Calculated properties

| Formula | Symmetry | Method | Cell volume per atom [Å³ per atom] |
|---|---|---|---|
| ordered Ge1.5Si1.5N4 | #146 | PBE+D3 | 11 |